DFT results

rev-vdW-DF2 predicts that Co_5 on clean rutile TiO2(110) (non-reacted adsorption configuration) (remark: the same calculation in r2SCAN+rVV10 missed its lab check; another search's cluster is lower in this method; depends on the slab's thickness) has an energy of the heaped or upright form relative to the flat-lying form of -0.84 eV.